We ran TASK on substitutional C on an O site with added H near the amorphous HfO2/amorphous InGa3Zn2O8 interface (6.8 Å into the amorphous InGa3Zn2O8 from interface 2) (remark: one site in one model; shallow levels aren't counted; the passivant doesn't stay bonded at the defect; includes a wider rearrangement of the stack) and found that its stable charge with the Fermi level at the VBM of amorphous InGa3Zn2O8 is 7 e and its stable charge with the Fermi level at the CBM of amorphous InGa3Zn2O8 is -1 e.